* orthorhombic Ni3Pd3Sn2 [Pmm2]: PET-OMat-S (machine-learned potential) bulk modulus 152 GPa
* rhombohedral PbHgSeTe [R3m]: PET-OMAD-S (machine-learned potential) mean atomic volume 37 Å³/atom
* trigonal ordered HfW0.5Mo1.5N3 [P3m1], -2.25% biaxial strain in the (0001) plane: r2SCAN lattice strain perpendicular to the (0001) planes 1.268 %
* trigonal ScCu2AlO4 [P-3m1]: r2SCAN (remark: without LO-TO splitting) top zone-centre optical mode 771 cm^-1
* Fe3GaB [Pm-3m]: PBEsol E_f -0.1 eV per atom
* trigonal ordered Hf0.5Zr0.5SSe [P3m1], -1.2% biaxial strain in the (0001) plane: PBE+D3(BJ) (remark: doubtful: the gap is so narrow that the bands may be inverted) hole eff. mass (directional harmonic avg.) 0.275 m_0
* hexagonal Y2CdSe4 [P-6m2], at 1.5 GPa: PBEsol calculated VBM–CBM gap 1.1 eV
* trigonal CaZn5O6 [P31m]: PBE calculated VBM–CBM gap 1.2 eV
* tetragonal CaHfNi2C2 [P-4m2], -1% biaxial strain in the (001) plane: PBE mean density of states in a window of roughly ±0.2 eV centred on EF 0.484 states/eV per atom, strain energy 3.556 meV per atom, average in-plane stress (σxx + σyy)/2 (tensile > 0) -3.962 GPa
* ZrTiC2 [C2/m]: LDA E_f -0.9 eV per atom
* orthorhombic Au2WS4 [Ima2]: rev-vdW-DF2 density ρ 7.412 g/cc, mean nearest-neighbour distance 2.274 Å, unit-cell edge length a 7.946 Å, cell length b 7.796 Å, lattice parameter c 10.21 Å
* orthorhombic MgNiZn [Imma], at 6 GPa: PBE mean density of states in a window of roughly ±0.2 eV centred on EF 0.421 states/eV per atom
* Mg2Cd4S3Se3 [P3m1], at 2 GPa: r2SCAN average electron effective mass 0.18 m_0
* B2 TiRu [Pm-3m]: MACE-MPA-0 (machine-learned potential) (remark: without LO-TO splitting) top zone-centre optical mode 209 cm^-1
* orthorhombic InB3N4 [Amm2]: MACE-MPA-0 (machine-learned potential) (remark: doubtful: it includes the strain energy of another functional's geometry) E_f -0.2 eV per atom
* rhombohedral ZnHfO3 [R3c], +2% biaxial strain in the (11-20) plane, other dimensions held: SevenNet-l3i5 (machine-learned potential) (remark: doubtful: a control may not isolate what it is meant to, or may not be quite as described) strain energy 8.620 meV per atom, average in-plane stress (σxx + σyy)/2 (tensile > 0) 5.252 GPa